Computed values

[MACE-MPA-0 (machine-learned potential)] In₃BiTe₄ (I4/mmm, #139), neutral In-site vacancy (site 2 of 2), 32-atom cell, chemical potentials of the pure elements: formation energy = 0.4 eV
[r2SCAN meta-GGA] SnGe₁₁Si₂ (Cm, #8), neutral Si-site vacancy (site 1 of 2), simulation box of 42 atoms: mean outward shift of the defect site's first shell of neighbours = -0.210 Å, largest shift of a host atom = 0.498 Å
[DFT-LDA] Ti₆CSb₂(111) surface (Fm3̄m, #225), 9.6 Å thick: work function = 3.8 eV
[r2SCAN meta-GGA] SrN (C2/m), (010) surface, 9.3 Å film: work function = 2.0 eV
[DFT-LDA] CaV3Sb4 (Fmmm), Ge substituting for Sb (6-fold site), 1 in 16 (remark: doubtful: it includes the strain energy of another functional's geometry): substitution energy = -0.5 eV
[r2SCAN meta-GGA] RbNa2Bi (Fm-3m), (110) surface, 11.3 Å film: ionization energy = 2.7 eV
[BEEF-vdW] Ti2Ir2SiGe (Pmn21): calculated band gap = 0.0 eV
[DFT (PBEsol)] CaZr₃N₄ (P6₃/mmc, #194), Ti-for-Zr substitution (site 2 of 2), 1-in-18 replacement: density of states within about 0.4 eV of the Fermi level = 0.256 states/eV per atom